First-principles data

diamond-cubic Ge (Fd-3m), S on Ge's site next to Sn on Ge's site, at the measured lattice, charge +2, atom: Ge with 3 Ge at 2.45 to 2.46 Å and 1 S at 2.50 Å, 2.5 Å from the defect by DFT-r2SCAN => Ge Bader charge q (ground state) 0.22 e, Ge Bader charge variation ΔQ with respect to the perfect lattice 0.22 e
cubic yttria, Ge-vacancy pair (Ge_Y–V_O), charge +3, on the Y site with 6 O at 2.25 to 2.33 Å, atom: Ge with 4 O at 1.79 to 1.84 Å, part of the defect by DFT-r2SCAN => Ge Bader charge q (ground state) 2.38 e
Ti2AlN (P63/mmc), Ge on N's site by DFT-r2SCAN => partial charge on germanium from Bader analysis -1.48 e, Ge site moment, m(Ge) 0 Bohr magnetons, defect relaxation volume 19.5 Å^3, minimum Ge-Ti distance 2.31 Å